Calculated properties

With DFT (LDA), we obtain for a sheet of HfSe2 (two layers, turned 180°, Se over Se) an electron affinity of 5.9 eV. With HSE06@PBE, we obtain for ordered MoSe0.25Te1.75 in No. 6 a computed band gap of 1.1 eV. With PET-OMat-S+D3(BJ) (machine-learned potential), we obtain for Ga4AsPSb2 in No. 115 (1:1 superlattice) a shear modulus (Hill average) of 35.09 GPa, a Young's modulus (Hill average) of 88.00 GPa, an elastic constant C11 of 115.6 GPa, an elastic constant C12 of 22.06 GPa, an elastic constant C13 of 42.47 GPa and an elastic constant C33 of 91.39 GPa. Calculations on Nb2Mo3W3 in R-3m (2 + 2 superlattice) with DFT (r2SCAN) yield a formation energy of -0.1 eV/atom. Calculations on PdRuFe4 in Cmme (2 + 2 superlattice) with DFT-PBE yield a volume of 13 Å³/atom. Calculations on RhNiCu in No. 44 with DFT-PBEsol yield a formation energy of 0.1 eV/atom. With DFT (LDA), we obtain for Mg3In3SiGe in No. 6 (1:1 superlattice) a density of states within about 0.4 eV of the Fermi level of 0.373 states/eV per atom. Calculations on a free-standing 2D crystal of In2Te3 (parallel-stacked bilayer, Te on top of In) with r2SCAN+D3(BJ) yield a work function of 5.5 eV. With PBE+D3(BJ), we obtain for TiSnSe4 in No. 156 a formation energy of -0.7 eV/atom. Calculations on AgIr in No. 129 (2:2 superlattice) with DFT-PBE yield an elastic Debye temperature of 286.6 K. Calculations on Fe2NiPt in No. 47 with SevenNet-l3i5 (machine-learned potential) (remark: doubtful: it relaxed to a cell whose proportions differ from the given one's by over 8%) yield a shear modulus (Hill average) of 68.39 GPa, a Young's modulus (Hill average) of 180.8 GPa and a highest zone-centre vibration of the computed cell of 280.6 cm⁻¹. Calculations on a sheet of GaS (two layers, parallel, S over Ga) with HSE06@PBE yield a computed band gap of 2.8 eV. Calculations on A-type Y2O3 in P-3m1 with DFT-PBE yield a hole mass (harmonic mean over directions) of 0.901 m_e. Calculations on a free-standing 2D crystal of ordered AlSe0.5S0.5 (parallel-stacked bilayer, Se on top of S) with r2SCAN+D4 yield an ionization potential of 6.1 eV. Calculations on a free-standing 2D crystal of GaTe with PBE0@PBE yield an electron affinity of 3.2 eV. With DFT-PBE, we obtain for Co6AgIr in No. 187 (1:1 superlattice) a formation energy of 0.2 eV/atom. Calculations on a free-standing 2D crystal of C (bilayer, parallel stacking, C over C) with DFT (LDA) yield a binding energy of the two layers of 0.119 J/m². Calculations on LaYCF in No. 166 (4:4 superlattice) with optB88-vdW (remark: doubtful: the k-mesh, or the interpolation on it, may be too coarse) yield a density of states within about 0.4 eV of the Fermi level of 0.377 states/eV per atom. With SevenNet-0 (machine-learned potential), we obtain for Fe2CuPtNi4 in P2/m (1 + 1 superlattice) a formation energy of 0.0 eV/atom. Calculations on Pd2Ni2SeSTe2 in No. 156 (1:1 superlattice) with DFT-PBEsol yield a volume of 18 Å³/atom. With DFT (LDA), we obtain for VNbN2 in No. 187 a formation energy of -1.5 eV/atom. With DFT-PBEsol, we obtain for ThNCl in No. 129 a bulk modulus of 94 GPa. With WC, we obtain for SrMnO3 in No. 194 a magnetic moment of 0.6 μB/atom. Calculations on a free-standing 2D crystal of SnS2 with DFT (LDA) yield an ionization potential of 6.9 eV.